Calculated properties

| compound | space group | functional | result |
|---|---|---|---|
| monoclinic ordered Hf₀.₅Ti₀.₅S₂ | C2/m | r2SCAN+rVV10 | m_e* 0.74 mₑ |
| trigonal OsTlRbF₆ | P312 | r²SCAN | electron effective mass m_n* (density of states) 21 mₑ; conduction-band effective DOS at room temperature 2.4e+21 cm^-3; energy separation to the next conduction band of the same spin 0.02 eV; m*_DOS,h 19 mₑ; N_v at room temperature 2.2e+21 cm^-3; energy separation to the next valence band of the same spin 0.60 eV |